{"compound": "Au6AgLa2", "space_group": "P-3m1, trigonal", "method": "DFT (r2SCAN)", "mean Bader charge (La) [e]": 1.74, "mean Bader charge (Ag) [e]": 0.06, "mean Bader charge (Au) [e]": -0.59}
{"compound": "C9H14Br2O2", "space_group": "P-1", "method": "r2SCAN+rVV10", "electrons per atom (filled shells, Br 4p)": 5.1, "band centre from the valence band top (filled shells, Br 4p) [eV]": -1.32}
{"compound": "Co3FeTa2", "space_group": "R-3m, rhombohedral", "method": "DFT (r2SCAN)", "states at the Fermi level [per eV per atom]": 0.92}
{"compound": "BAsO3", "space_group": "P-1, triclinic", "method": "r2SCAN+rVV10", "bulk over shear modulus": 1.50, "longitudinal sound speed [km/s]": 3.75, "transverse sound speed [km/s]": 2.22, "mean sound speed [km/s]": 2.46, "Debye temperature [K]": 317, "minimum lattice thermal conductivity [W/(m K)]": 0.85}
{"compound": "Ag6AtCl5", "space_group": "C2/m, monoclinic", "method": "r2SCAN shifted to the HSE06 gap with spin–orbit coupling", "calculated onset above band gap [eV]": 0.64, "onset of direct absorption at 10 per μm [eV]": 3.87, "direct absorption at 589 nm [per μm]": 0.82, "efficiency of an ideal solar cell 0.5 μm thick by direct absorption [%]": 14.5}
{"compound": "Pb3Xe11F58P6", "space_group": "C2/m, monoclinic", "method": "r2SCAN+rVV10", "energy above hull [meV/atom]": 0.0, "cohesive energy [eV/atom]": 2.99, "density [g/cm³]": 4.40, "formation energy with spin-orbit coupling [eV/atom]": -1.932}
{"compound": "Al4LaBa", "space_group": "F-43m, cubic", "method": "DFT (r2SCAN)", "states at the Fermi level per eV per atom of its element (Ba 5d)": 0.47, "states at the Fermi level per eV per atom of its element (La 5d)": 0.63, "states at the Fermi level per eV per atom of its element (La 4f)": 0.11, "states at the Fermi level per eV per atom of its element (Al 3p)": 0.30}
{"compound": "Ge2AsS2", "space_group": "C2/m, monoclinic", "method": "r2SCAN+rVV10", "band centre from the Fermi level (filled shells, As 4p) [eV]": -4.03, "electrons per atom (filled shells, S 3p)": 4.4, "band centre from the Fermi level (filled shells, S 3p) [eV]": -3.68}